tetragonal (P42/nmc) HfO2 with Ga on 9.38% of the cation sites and V on 9.38% of the cation sites, stress-free, one quasi-random Hf26Ga3V3O64 cell
functional: DFT-r2SCAN
remark: not checked against measurements; the tetragonal cell is distorted, and is tetragonal only on average
mean optical dielectric constant: 4.84